Computed values

Zn₆MoWN₈ (Pm) by GGA-PBEsol → electron effective mass 1.45 electron masses
SrGa₂PbO₆ (R3̄), pressurized to 3 GPa by r2SCAN meta-GGA → electron effective mass 0.39 electron masses